AuGaS$_{2}$ (space group I$\bar{4}$2d, #122) | r2SCAN | volume: 21.1 Å³/atom
TiNiSb (space group F-43m) | LDA | density of states within about 0.2 eV of the Fermi level: 1.159 states/eV per atom | mean Fermi velocity: 2.453 10⁵ m/s